rhombohedral MgCrTi(PO4)3 (R3c) was studied in r2SCAN+U, where its 2p orbital population per O atom (occupied states) equals 5.1 and its barycentre of the filled part of the O 2p band referenced to the valence band edge Ev equals -3.83 eV.
Ca2Pt4AgSn3 (P-4m2) was studied in r²SCAN, where its 5p orbital population per Sn atom (occupied states) equals 3.0 and its centre of gravity of the occupied Sn 5p states with respect to the Fermi energy equals -3.60 eV.
Within r2SCAN+rVV10, rhombohedral cesium lanthanum telluride CsLaTe2 (R-3m) is found to have a 5p orbital population per Cs atom (occupied states) of 6.0, a barycentre of the filled part of the Cs 5p band referenced to the valence band edge Ev of -8.22 eV, a 5d orbital population per La atom (occupied states) of 1.8, a 4f orbital population per La atom (occupied states) of 0.2, a barycentre of the filled part of the La 4f band referenced to the valence band edge Ev of -0.64 eV and a 5s orbital population per Te atom (occupied states) of 1.8.
Within r2SCAN+rVV10, BiAuO3 (Pnma) is found to have a 2p orbital population per O atom (occupied states) of 4.9 and a barycentre of the filled part of the O 2p band referenced to the valence band edge Ev of -3.22 eV.